{"compound": "VPd2Zn", "space_group": "P4/mmm", "method": "vdW-DF-C09", "computed band gap [eV]": 0.00}
{"compound": "Li5NBr2", "space_group": "Immm", "system": "12 GPa", "method": "PBEsol", "V/N [Å3/atom]": 13.0}
{"compound": "CdMg2Se3", "space_group": "Immm", "method": "r2SCAN+D3(BJ)", "ΔHf [eV atom⁻¹]": -1.20}
{"compound": "CuInSb", "space_group": "P3m1", "method": "PBEsol", "B0 [GPa]": 57}
{"compound": "Cs2LiBiCl6", "space_group": "Fm-3m", "method": "HSE06", "computed Eg^dir [eV]": 4.886}
{"compound": "Ba3RaPd2O6", "space_group": "C2", "method": "PET-MAD-S 1.6 (machine-learned potential)", "V/N [Å3/atom]": 17.7}
{"compound": "Ga3Al2N2P3", "space_group": "R3m", "method": "SevenNet-l3i5 (machine-learned potential)", "c44 [GPa]": 31.77, "Poisson's ratio (Hill)": 0.326, "empirically estimated Vickers hardness [GPa]": 5.118, "longitudinal sound velocity vl (polycrystalline) [km/s]": 5.909, "transverse elastic wave velocity in the polycrystal [km/s]": 3.002, "Debye characteristic temperature from elastic data [K]": 389.9}
{"compound": "BeLi2Cl4", "space_group": "I-42m", "method": "HSE06", "electron effective mass [m_0]": 0.49}